DFT results

K3Ag2AuAs2 in C2/m, -1.2% biaxial strain in the (001) plane
functional: r2SCAN meta-GGA
longest As–X distance (X = first-shell neighbor): 2.562 Å
lattice strain Δd/d0 of the (001) planes: 0.897 %

AsO2 (arsenic dioxide) in Pmna, no. 53, under 6 GPa pressure
functional: r2SCAN+D3(BJ)
longest As–X distance (X = first-shell neighbor): 1.819 Å
volume change: -7.304 %

TaCsAs2O8 in C2/m, no. 12, (010)-plane biaxial strain: -0.5%
functional: HSE06 hybrid DFT
longest As–X distance (X = first-shell neighbor): 1.706 Å
lattice strain Δd/d0 of the (010) planes: 0.155 %

Al4GaAs4Sb in Imm2, no. 44, (001)-plane biaxial strain: -0.75%
functional: HSE06 hybrid DFT
longest As–X distance (X = first-shell neighbor): 2.470 Å
lattice strain Δd/d0 of the (001) planes: 0.664 %

Ga7N3As3Sb in Imm2, no. 44, +2% uniaxial strain parallel to [100]
functional: r2SCAN meta-GGA
longest As–X distance (X = first-shell neighbor): 2.391 Å
⟨ε⊥⟩: -0.792 %

AlAsSSe3 in P1, no. 1, +1.6% uniaxial strain parallel to [010]
functional: HSE06 hybrid DFT
longest As–X distance (X = first-shell neighbor): 2.331 Å
⟨ε⊥⟩: -0.293 %

AsSe (arsenic monoselenide) in P21/c, no. 14, +1% uniaxial strain parallel to [010]
functional: r2SCAN+D3(BJ)
longest As–X distance (X = first-shell neighbor): 2.588 Å

In3PAsSb in Pm, no. 6, (001)-plane biaxial strain: +2%
functional: r2SCAN meta-GGA
longest As–X distance (X = first-shell neighbor): 2.727 Å
lattice strain Δd/d0 of the (001) planes: -1.122 %